* RbBiH [P-1, no. 2]: MACE-MPA-0+D3(BJ) (machine-learned potential) average volume per atom 31 Å³ per atom
* CuInSn(101) [P42/mmc, no. 131], 3.6 Å film: MACE-MPA-0 (machine-learned potential) surface formation energy 0.5 J/m^2
* Ti3TaCo8 [P-4m2, no. 115]: PBEsol density of states within about 0.4 eV of the Fermi energy 1.402 states/eV per atom, spin polarization near the Fermi level -5.15 %, maximum local spin moment 0.162 μB
* IOF3 [P212121, no. 19], Sn at the I position, 12.5% Sn: LDA net magnetic moment of the simulation cell (spin only) 1 μB, maximum local spin moment 0.263 μB
* CrTe2I [C2/m, no. 12], sheet, 1 layer: rVV10 magnetic moment per atom 0.8 μB/atom
* FeSeS [P21/c, no. 14], neutral vacancy on the Fe sublattice, 24-atom cell, from the pure elements: PBEsol formation energy 2.7 eV
* K2LaBiSe4 [P2/m, no. 10]: SevenNet-0 (machine-learned potential) VRH shear modulus G 14.37 GPa, VRH-averaged elastic modulus E 36.98 GPa, highest Γ-point phonon frequency of the simulation cell 141.8 cm-1, polycrystalline Poisson's ratio ν (Hill average) 0.287, aggregate compressional wave velocity VP 3.174 km s⁻¹, transverse wave speed cT in a polycrystalline solid 1.735 km s⁻¹
* CaLaCuGa [F-43m, no. 216]: HSE06 calculated Eg 0.0 eV
* Ca2Au2PSb [P3m1]: r2SCAN (remark: doubtful) density of states within about 0.4 eV of the Fermi energy 0.237 states/eV per atom
* NaLiTiF6 [P312, no. 149]: LDA alloy formation enthalpy from the P-31m parent compounds Li2TiF6 and Na2TiF6 13.02 meV per atom, VRH shear modulus G 35.66 GPa, VRH-averaged elastic modulus E 91.62 GPa, highest Γ-point phonon frequency of the simulation cell 617.0 cm-1, polycrystalline Poisson's ratio ν (Hill average) 0.285, aggregate compressional wave velocity VP 5.984 km s⁻¹
* HfZrBi(110) [I4mm, no. 107], 10.6 Å film: PBEsol work function 3.8 eV
* SrVO3(010) [P21/m, no. 11], 4.0 Å film: r2SCAN+D3(BJ)-ATM magnetic moment per atom 0.2 μB/atom
* Ti3Pd4 [I4/mmm, no. 139]: PET-OMAD-S (machine-learned potential) (remark: doubtful: the cell is unstable against strain in DFT) compression modulus 157 GPa
* FeCoAl2 [P4/mmm, no. 123], Pt at the Co position, 1 in 8: r2SCAN (remark: doubtful) density of states within about 0.4 eV of the Fermi energy 0.506 states/eV per atom, spin polarization near the Fermi level -51.81 %, net magnetic moment of the simulation cell (spin only) 3.622 μB, maximum local spin moment 1.073 μB
* linzhiite (FeSi2), Sb at the Fe position, 1 in 8: OFR2 (remark: doubtful: it includes the strain energy of another functional's geometry) substitutional energy 7.0 eV
* BaBi2O6 [P-31m, no. 162], Se at the O position, 1 in 18: HSE06 calculated largest energy gap near the Fermi level 1.666 eV, calculated gap between the highest occupied and lowest unoccupied levels 1.666 eV; vs expt.: undoped BaBi2O6 (PbSb2O6 type, P-31m): band gap 1.93 eV
* CaB12Sn [Fm-3m, no. 225], C at the B position, 1 in 48: SevenNet-l3i5 (machine-learned potential) substitutional energy 0.6 eV
* Sc2ZrIr9 [P4/mmm, no. 123], neutral N at an interstitial site, 24-atom cell: N12 density of states within about 0.4 eV of the Fermi energy 0.727 states/eV per atom
* Sc4AgCu [P4/mmm, no. 123], Pt at the Cu position, 1 in 4: HSE06 substitutional energy -2.6 eV
* Ag2InBSe4 [I-4, no. 82], Tl at the In position, 1 in 4: HSE06 substitutional energy 1.1 eV
* Rh2Ga5 [P-1], neutral Ga-on-Rh antisite, 28-atom cell, Rh-rich: HSE06 (remark: doubtful: it includes the strain energy of another functional's geometry) formation energy 4.3 eV
* Ta2Nb2MoP5 [P-6m2, no. 187], neutral Mo interstitial, 30-atom cell: N12 density of states within about 0.4 eV of the Fermi energy 0.433 states/eV per atom
* Ti2Cu3Si [P63/mmc, no. 194]: HSE06 magnetic moment per atom 0.5 μB/atom
* Pb3SnS4 [R-3m, no. 166], neutral Sn-on-Pb antisite (site 1 of 2), 32-atom cell: r2SCAN mean outward relaxation of the nearest neighbours around the defect -0.052 Å, max. displacement of host atoms 0.198 Å